Task: estimate the r2SCAN with HSE06 band edges result for substitutional O on the P site (O_P) in CuAl3P2Se2 (space group P-4m2) (remark: further charges may be stable).
Answer: trap level Et − Ev (+/-) 1.23 eV and trap depth Ec − Et (+/-) 0.67 eV

Task: estimate the HSE06 hybrid DFT result for substitutional vanadium on the La site in LaAgOTe (space group P4/nmm).
Answer: trap level Et − Ev (0/-) 0.78 eV, trap depth Ec − Et (0/-) 1.61 eV, trap level Et − Ev (-/2-) 2.25 eV and trap depth Ec − Et (-/2-) 0.15 eV